{"compound": "Sr2MgCu", "space_group": "Amm2", "method": "r²SCAN", "cell volume per atom [Å³/atom]": 33.9}
{"compound": "La2Ni4PdSb3 (lanthanum nickel palladium antimonide)", "space_group": "P-4m2", "method": "r²SCAN", "cell volume per atom [Å³/atom]": 19.4}
{"compound": "Ta5Nb4Pd", "space_group": "P4/mmm", "method": "r²SCAN", "cell volume per atom [Å³/atom]": 17.7}
{"compound": "intermetallic Y3NiGa3Sn2", "space_group": "P-62m", "method": "r²SCAN", "cell volume per atom [Å³/atom]": 21.6}
{"compound": "NbAg3Br2Cl6", "space_group": "C2/m", "method": "r2SCAN+rVV10", "cell volume per atom [Å³/atom]": 25.1}
{"compound": "Fe2Ti2O7 (iron titanium oxide)", "space_group": "C2/m", "method": "r2SCAN+U", "cell volume per atom [Å³/atom]": 12.3}
{"compound": "InP5 (indium phosphide)", "space_group": "Pmc2_1", "method": "r2SCAN+rVV10", "cell volume per atom [Å³/atom]": 21.3}
{"compound": "Al6MnSi4O19", "space_group": "P2_1/m", "method": "r2SCAN+U", "cell volume per atom [Å³/atom]": 10.1}
{"compound": "In3Te2Se2", "space_group": "C2/m", "method": "r2SCAN+rVV10", "cell volume per atom [Å³/atom]": 27.8}
{"compound": "Ti4SiC2As", "space_group": "P-6m2", "method": "r²SCAN", "cell volume per atom [Å³/atom]": 13.1}
{"compound": "Li2CeYSe4 (lithium cerium yttrium selenide)", "space_group": "P2/m", "method": "r²SCAN", "cell volume per atom [Å³/atom]": 24.3}
{"compound": "intermetallic LaMg3Ni8", "space_group": "R3m", "method": "r²SCAN", "cell volume per atom [Å³/atom]": 13.8}